{"compound": "pristine Ru(0001)", "system": "(cyclopentadienyl)tris(dimethylamido)hafnium adsorbed on a full inhibitor layer of 3-hexyne (bound by hexyne → C6H9* + ½ H2; 3.2 per nm²), less one molecule per cell,, simulation cell cross-section 1.57 nm²", "method": "transition-state theory on r2SCAN+rVV10", "remark": "not checked against measurements; with estimated vibrations", "k_B T² d ln k_des/dT for molecular desorption at 250 °C [eV]": 0.65, "log10 of the attempt frequency for molecular desorption in s⁻¹ at 250 °C": 19.1, "log10 k_des (k_des in s⁻¹) for desorption of the intact molecule at 150 °C": 11.3, "log10 k_des (k_des in s⁻¹) for desorption of the intact molecule at 250 °C": 12.8}
{"compound": "amorphous SiO2 with 4.1×10¹⁴ OH/cm²", "system": "MoCl5 adsorbed on a full inhibitor layer of butyltrihydroxysilane (bound by Si(nBu)(OH)3 + H* → SiC4H11O2* + H2O; 2.8 per nm²), less one molecule per cell,, simulation cell cross-section 1.45 nm²", "method": "transition-state theory on rev-vdW-DF2//r2SCAN+rVV10", "remark": "not checked against measurements; one patch of a glass that a learned potential made; the slab has a lower form; with estimated vibrations", "k_B T² d ln k_des/dT for molecular desorption at 400 °C [eV]": 1.18, "log10 k_des (k_des in s⁻¹) for desorption of the intact molecule at 250 °C": 7.3, "log10 k_des (k_des in s⁻¹) for desorption of the intact molecule at 400 °C": 9.8, "log10 k_des (k_des in s⁻¹) for desorption of the intact molecule at 550 °C": 11.4}
{"compound": "pristine Mo(110)", "system": "GaCl3 adsorbed on a full inhibitor layer of aniline (bound by aniline → C6H6N* + ½ H2; 2.6 per nm²), less one molecule per cell,, simulation cell cross-section 1.54 nm²", "method": "transition-state theory on rev-vdW-DF2//r2SCAN+rVV10", "remark": "not checked against measurements; with estimated vibrations", "k_B T² d ln k_des/dT for molecular desorption at 250 °C [eV]": 1.41, "log10 k_des (k_des in s⁻¹) for desorption of the intact molecule at 150 °C": 0.4, "log10 k_des (k_des in s⁻¹) for desorption of the intact molecule at 250 °C": 3.6, "log10 k_des (k_des in s⁻¹) for desorption of the intact molecule at 350 °C": 5.8}
{"compound": "pristine W(110)", "system": "HfCl4 adsorbed on a full inhibitor layer of hexanethiol (bound by HexSH → C6H13S* + ½ H2; 6.1 per nm²), less one molecule per cell,, simulation cell cross-section 1.48 nm²", "method": "transition-state theory on optB88-vdW//r2SCAN+rVV10", "remark": "not checked against measurements; the reference layer relaxed to a lower form; with estimated vibrations", "k_B T² d ln k_des/dT for molecular desorption at 250 °C [eV]": 0.54, "log10 k_des (k_des in s⁻¹) for desorption of the intact molecule at 150 °C": 10.1, "log10 k_des (k_des in s⁻¹) for desorption of the intact molecule at 250 °C": 11.3, "log10 k_des (k_des in s⁻¹) for desorption of the intact molecule at 350 °C": 12.1}
{"compound": "bare Cu(111)", "system": "2,2,6,6-tetramethyl-3,5-heptanedione (enol) adsorbed, 1.48 nm² cell", "method": "transition-state theory on optB88-vdW//r2SCAN+rVV10", "remark": "not checked against measurements", "k_B T² d ln k_des/dT for molecular desorption at 250 °C [eV]": 0.87, "log10 k_des (k_des in s⁻¹) for desorption of the intact molecule at 150 °C": 6.7, "log10 k_des (k_des in s⁻¹) for desorption of the intact molecule at 250 °C": 8.7, "log10 k_des (k_des in s⁻¹) for desorption of the intact molecule at 350 °C": 10.1, "log10 k_des (k_des in s⁻¹) for desorption of the intact molecule at 450 °C": 11.0}
{"compound": "bare TiSi2 (C54) (001)", "system": "tricarbonyl(cycloheptatriene)molybdenum adsorbed, simulation cell cross-section 1.57 nm²", "method": "transition-state theory on optB88-vdW//r2SCAN+rVV10", "remark": "not checked against measurements; a lower, reacted state exists; includes a rearrangement of the surface; the adsorbed molecule has a nearly broken bond; the slab has a lower form", "k_B T² d ln k_des/dT for molecular desorption at 250 °C [eV]": 2.98, "log10 k_des (k_des in s⁻¹) for desorption of the intact molecule at 150 °C": -15.4, "log10 k_des (k_des in s⁻¹) for desorption of the intact molecule at 250 °C": -8.6, "log10 k_des (k_des in s⁻¹) for desorption of the intact molecule at 350 °C": -4.0, "log10 k_des (k_des in s⁻¹) for desorption of the intact molecule at 450 °C": -0.7}
{"compound": "amorphous Al2O3 with 7.2×10¹⁴ OH/cm²", "system": "(dimethylamino)dimethyl(octyl)silane adsorbed, simulation cell cross-section 2.22 nm²", "method": "transition-state theory on r2SCAN+rVV10", "remark": "not checked against measurements; crowded by its periodic images; one patch of a glass that a learned potential made; the slab has a lower form", "k_B T² d ln k_des/dT for molecular desorption at 250 °C [eV]": 1.60, "log10 of the attempt frequency for molecular desorption in s⁻¹ at 250 °C": 22.6, "log10 k_des (k_des in s⁻¹) for desorption of the intact molecule at 150 °C": 3.5, "log10 k_des (k_des in s⁻¹) for desorption of the intact molecule at 250 °C": 7.2, "log10 k_des (k_des in s⁻¹) for desorption of the intact molecule at 350 °C": 9.7, "log10 k_des (k_des in s⁻¹) for desorption of the intact molecule at 450 °C": 11.4}
{"compound": "amorphous InGaZnO4 with 6.9×10¹⁴ OH/cm²", "system": "MoO2Cl2 adsorbed on a full inhibitor layer of (dimethylamino)trimethylsilane (bound by SiMe3(NMe2) + H* → SiC3H9* + C2H7N; 3.4 per nm²), less one molecule per cell,, simulation cell cross-section 1.16 nm²", "method": "transition-state theory on HSE06-D3(BJ)//r2SCAN+rVV10", "remark": "not checked against measurements; one patch of a glass that a learned potential made; the slab has a lower form; with estimated vibrations", "k_B T² d ln k_des/dT for molecular desorption at 400 °C [eV]": 1.41, "log10 k_des (k_des in s⁻¹) for desorption of the intact molecule at 250 °C": 3.3, "log10 k_des (k_des in s⁻¹) for desorption of the intact molecule at 400 °C": 6.4, "log10 k_des (k_des in s⁻¹) for desorption of the intact molecule at 550 °C": 8.3}
{"compound": "amorphous Ta2O5 with 4.7×10¹⁴ OH/cm²", "system": "tricarbonyl(1,3-cyclohexadiene)ruthenium adsorbed, simulation cell cross-section 1.27 nm²", "method": "transition-state theory on rev-vdW-DF2//r2SCAN+rVV10", "remark": "not checked against measurements; one patch of a glass that a learned potential made; the slab has a lower form", "k_B T² d ln k_des/dT for molecular desorption at 250 °C [eV]": 0.83, "log10 k_des (k_des in s⁻¹) for desorption of the intact molecule at 150 °C": 8.4, "log10 k_des (k_des in s⁻¹) for desorption of the intact molecule at 250 °C": 10.3, "log10 k_des (k_des in s⁻¹) for desorption of the intact molecule at 350 °C": 11.6, "log10 k_des (k_des in s⁻¹) for desorption of the intact molecule at 450 °C": 12.4}
{"compound": "non-crystalline Si3N4 with areal densities of 4.3 F and 4.3 NH per square nanometre", "system": "tetrakis(dimethylamido)hafnium adsorbed, simulation cell cross-section 1.16 nm²", "method": "transition-state theory on HSE06-D3(BJ)//r2SCAN+rVV10", "remark": "not checked against measurements; one patch of a glass that a learned potential made; the slab has a lower form", "k_B T² d ln k_des/dT for molecular desorption at 250 °C [eV]": 1.35, "log10 k_des (k_des in s⁻¹) for desorption of the intact molecule at 150 °C": 5.8, "log10 k_des (k_des in s⁻¹) for desorption of the intact molecule at 250 °C": 8.9, "log10 k_des (k_des in s⁻¹) for desorption of the intact molecule at 350 °C": 11.0, "log10 k_des (k_des in s⁻¹) for desorption of the intact molecule at 450 °C": 12.4}
{"compound": "Si0.5Ge0.5(100)(2×1) at 1 ML Cl coverage (one Cl on each dimer atom)", "system": "GeH4 adsorbed, simulation cell cross-section 1.22 nm²", "method": "transition-state theory on optB88-vdW//r2SCAN+rVV10", "remark": "not checked against measurements; one random arrangement of the alloy", "k_B T² d ln k_des/dT for molecular desorption at 250 °C [eV]": 0.08, "log10 k_des (k_des in s⁻¹) for desorption of the intact molecule at 150 °C": 12.3, "log10 k_des (k_des in s⁻¹) for desorption of the intact molecule at 250 °C": 12.5, "log10 k_des (k_des in s⁻¹) for desorption of the intact molecule at 350 °C": 12.6, "log10 k_des (k_des in s⁻¹) for desorption of the intact molecule at 450 °C": 12.6}
{"compound": "bare TiN(100)", "system": "RuO4 adsorbed on a full inhibitor layer of butylphosphonic acid (bound by BuPO3H2 → PC4H10O3* + ½ H2; 5.6 per nm²), 1.78 nm² cell", "method": "transition-state theory on optB88-vdW//r2SCAN+rVV10", "remark": "not checked against measurements; its electronic state is in doubt; the adsorbed precursor is ionized, so this holds only at about one per cell; with estimated vibrations", "k_B T² d ln k_des/dT for molecular desorption at 250 °C [eV]": 0.71, "log10 k_des (k_des in s⁻¹) for desorption of the intact molecule at 150 °C": 6.9, "log10 k_des (k_des in s⁻¹) for desorption of the intact molecule at 250 °C": 8.5, "log10 k_des (k_des in s⁻¹) for desorption of the intact molecule at 350 °C": 9.6}
{"compound": "amorphous HfO2 with 6.7 OH per nm²", "system": "N,N-dimethylaniline adsorbed, 1.19 nm² cell", "method": "transition-state theory on r2SCAN+rVV10", "remark": "not checked against measurements; one patch of a glass that a learned potential made", "k_B T² d ln k_des/dT for molecular desorption at 250 °C [eV]": 1.11, "log10 of the attempt frequency for molecular desorption in s⁻¹ at 250 °C": 18.7, "log10 k_des (k_des in s⁻¹) for desorption of the intact molecule at 150 °C": 5.5, "log10 k_des (k_des in s⁻¹) for desorption of the intact molecule at 250 °C": 8.0, "log10 k_des (k_des in s⁻¹) for desorption of the intact molecule at 350 °C": 9.7, "log10 k_des (k_des in s⁻¹) for desorption of the intact molecule at 450 °C": 10.9}